Calculated properties

K1 O7 Sc1 Si2 Sr1 (space group P21/c, no. 14) | DFT (r2SCAN) | oxygen 2p occupation number per atom 5.2 | mean energy of the filled oxygen 2p states measured from the valence band edge -2.10 eV